First-principles data

Crystal; Space group; System; Theory; Remark; Substitutional energy [eV]
CuAu-ordered copper indium sulfide; -; Co incorporated on the In sublattice (Co_In), 1 in 8; r²SCAN; -; 0.8
zinc-blende GaAs; F-43m; Br substituting for As, 1 in 27; LDA; doubtful; 0.9